DFT results

When a free-standing 2D crystal of GST-124 (-2% biaxial strain in its plane) is calculated with PET-OMat-S (machine-learned potential), the energy relative to the unstrained structure is 3.654 meV atom⁻¹ and the average in-plane stress (tensile positive) is -1.158 N/m. We ran PET-OMat-S (machine-learned potential) on thortveitite-type indium pyrosilicate (+3% biaxial strain in the (100) plane) and found that its energy relative to the unstrained structure is 15.55 meV atom⁻¹ and its mean in-plane normal stress in the tension-positive convention is 6.508 GPa. We ran PET-MAD-S 1.6 (machine-learned potential) on wurtzite GaSb (space group P63mc) (+1.12% shear strain between [1-100] and [11-20]) and found that its energy relative to the unstrained structure is 0.302 meV atom⁻¹ and its τ is 0.326 GPa. When Ta3Ru2 (space group P4/mmm) (+1% biaxial strain in the (100) plane) is calculated with PET-MAD-S 1.6 (machine-learned potential), the energy relative to the unstrained structure is 1.881 meV atom⁻¹ and the mean in-plane normal stress in the tension-positive convention is 1.835 GPa. We ran DFT-LDA on La2PbSnO6 (space group R-3) (+2% biaxial strain in the (0001) plane, other dimensions held) and found that its energy relative to the unstrained structure is 11.88 meV atom⁻¹ and its mean in-plane normal stress in the tension-positive convention is 5.969 GPa. We ran GFN1-xTB (tight binding) on WMoS2Se2 (space group P-6m2) (-3% biaxial strain in the (0001) plane) and found that its energy relative to the unstrained structure is 21.09 meV atom⁻¹ and its mean in-plane normal stress in the tension-positive convention is -6.511 GPa. We ran PET-OMat-S (machine-learned potential) on hcp cobalt metal (+1.6% biaxial strain in the (0001) plane, other dimensions held) and found that its energy relative to the unstrained structure is 6.972 meV atom⁻¹ and its mean in-plane normal stress in the tension-positive convention is 6.359 GPa. When Au (space group Fm-3m) (+1.6% biaxial strain in the (001) plane, other dimensions held) is calculated with EAM (force field), the energy relative to the unstrained structure is 9.827 meV atom⁻¹ and the mean in-plane normal stress in the tension-positive convention is 5.627 GPa. We ran MACE-MPA-0 (machine-learned potential) on AgCuGa2Se4 (space group I-4) (-1.5% uniaxial strain along [110]) and found that its energy relative to the unstrained structure is 0.946 meV atom⁻¹ and its σ (uniaxial, tension positive) is -0.836 GPa. We ran PET-OMAD-S (machine-learned potential) on TiNbAlC (space group P-6m2) (+0.8% biaxial strain in the (0001) plane) and found that its energy relative to the unstrained structure is 1.668 meV atom⁻¹ and its mean in-plane normal stress in the tension-positive convention is 2.366 GPa. We ran PET-OMAD-S (machine-learned potential) on RuCoAl2 (space group P21) (+3% biaxial strain in the (100) plane, other dimensions held) and found that its energy relative to the unstrained structure is 27.89 meV atom⁻¹ and its mean in-plane normal stress in the tension-positive convention is 10.82 GPa. When hafnium(IV) oxide (space group P42/nmc) (-1.5% uniaxial strain along [001]) is calculated with DFT (PBEsol), the energy relative to the unstrained structure is 2.786 meV atom⁻¹ and the σ (uniaxial, tension positive) is -5.264 GPa. When In3AlAs4 (space group Cm) (+0.75% shear strain between [001] and [010]) is calculated with CHGNet 0.3.0 (machine-learned potential), the energy relative to the unstrained structure is 0.031 meV atom⁻¹ and the τ is 0.020 GPa. We ran MACE-MPA-0 (machine-learned potential) on Pt2Ni2SiGe3 (space group Pm) (+1% uniaxial strain along [001], other dimensions held) and found that its energy relative to the unstrained structure is 0.765 meV atom⁻¹ and its σ (uniaxial, tension positive) is 1.631 GPa. We ran rigid-ion Morse (force field) on Sr3ZrSn2O9 (space group Cmmm) (-2% biaxial strain in the (010) plane) and found that its energy relative to the unstrained structure is 11.56 meV atom⁻¹ and its mean in-plane normal stress in the tension-positive convention is -6.945 GPa. When Sc4AlN5 (space group Immm) (+1.5% biaxial strain in the (001) plane) is calculated with DFT (r2SCAN), the energy relative to the unstrained structure is 7.549 meV atom⁻¹ and the mean in-plane normal stress in the tension-positive convention is 7.293 GPa. We ran DFT (PBEsol) on PbSn4S5 (space group I4/mmm) (+2% uniaxial strain along [110], other dimensions held) and found that its energy relative to the unstrained structure is 4.116 meV atom⁻¹ and its σ (uniaxial, tension positive) is 2.701 GPa. When thortveitite-type magnesium diarsenate (space group C2/m) (-2% biaxial strain in the (001) plane) is calculated with SevenNet-0 (machine-learned potential), the energy relative to the unstrained structure is 4.417 meV atom⁻¹ and the mean in-plane normal stress in the tension-positive convention is -2.962 GPa. We ran DFT (PBE) on TaZn2 (space group P63/mmc) (+2% biaxial strain in the (0001) plane, other dimensions held) and found that its energy relative to the unstrained structure is 11.83 meV atom⁻¹ and its mean in-plane normal stress in the tension-positive convention is 6.317 GPa. When GaAlN2 (space group R-3m) (+2% biaxial strain in the (0001) plane) is calculated with revPBE+D3, the energy relative to the unstrained structure is 13.71 meV atom⁻¹ and the mean in-plane normal stress in the tension-positive convention is 11.53 GPa. We ran DFT (PBEsol) on a sheet of Bi2SSeTe (-0.75% biaxial strain in its plane) and found that its energy relative to the unstrained structure is 1.120 meV atom⁻¹ and its average in-plane stress (tensile positive) is -0.644 N/m. We ran PET-OMAD-S (machine-learned potential) on Zn5S3SeTe (space group Imm2) (-0.5% biaxial strain in the (001) plane) and found that its energy relative to the unstrained structure is 0.271 meV atom⁻¹ and its mean in-plane normal stress in the tension-positive convention is -0.418 GPa. When Al3PAs2 (space group P3m1) (+1.5% biaxial strain in the (0001) plane) is calculated with DFT (r2SCAN), the energy relative to the unstrained structure is 5.410 meV atom⁻¹ and the mean in-plane normal stress in the tension-positive convention is 2.598 GPa. When titanium orthosilicate (space group C2) (+1% biaxial strain in the (010) plane) is calculated with rigid-ion Morse (force field), the energy relative to the unstrained structure is 0.517 meV atom⁻¹ and the mean in-plane normal stress in the tension-positive convention is 0.608 GPa. We ran PET-MAD-S 1.6 (machine-learned potential) on ScAlO3 perovskite (space group Pnma) (+1.2% biaxial strain in the (001) plane) and found that its energy relative to the unstrained structure is 3.513 meV atom⁻¹ and its mean in-plane normal stress in the tension-positive convention is 4.959 GPa. When Al (space group Fm-3m) (+1% biaxial strain in the (001) plane) is calculated with DFT (r2SCAN) (remark: doubtful), the energy relative to the unstrained structure is 2.129 meV atom⁻¹. We ran MACE-MPA-0 (machine-learned potential) on a free-standing 2D crystal of SrZrTe6 (+3.6% biaxial strain in its plane) and found that its energy relative to the unstrained structure is 24.67 meV atom⁻¹ and its average in-plane stress (tensile positive) is 4.242 N/m. When Sr2TiCrO6 (space group P4/mmm) (-2.25% biaxial strain in the (001) plane, other dimensions held) is calculated with PET-OMat-S (machine-learned potential), the energy relative to the unstrained structure is 15.01 meV atom⁻¹ and the mean in-plane normal stress in the tension-positive convention is -9.665 GPa. We ran DFT (r2SCAN) on Si2CGe (space group I-42d) (+1.5% biaxial strain in the (100) plane) and found that its energy relative to the unstrained structure is 5.410 meV atom⁻¹ and its mean in-plane normal stress in the tension-positive convention is 3.861 GPa. When CuAl (space group P-6m2) (-1.5% uniaxial strain along [0001]) is calculated with EAM (force field), the energy relative to the unstrained structure is 1.733 meV atom⁻¹ and the σ (uniaxial, tension positive) is -2.797 GPa. We ran RPBE on cubic double perovskite Sr2GaSbO6 (+2% biaxial strain in the (110) plane, other dimensions held) and found that its energy relative to the unstrained structure is 9.369 meV atom⁻¹ and its mean in-plane normal stress in the tension-positive convention is 5.431 GPa. We ran DFT (PBEsol) on cinnabar-type mercury(II) telluride (-1.5% uniaxial strain along [1-100]) and found that its energy relative to the unstrained structure is 0.731 meV atom⁻¹ and its σ (uniaxial, tension positive) is -0.512 GPa.